First-principles data

clean Pt(111), surface Pt atom (bonded to 9 Pt, and to F of the adsorbate; 0.1 Å above the adsorbate-free surface's top heavy atom; one of 2 alike) beside reacted NF3 (split into FN (on Pt) and 2 × F (on Pt)), θ = 0.94 nm⁻² / PBEsol ΔSCF on r2SCAN+rVV10 geometries (remark: its lab check passed, but had no case like this; other products may be lower) / BE(Pt 4f7/2) relative to the Fermi edge with single-line experimental calibration 71.42 eV / Pt 4f7/2 binding energy shift relative to the substrate peak 0.36 eV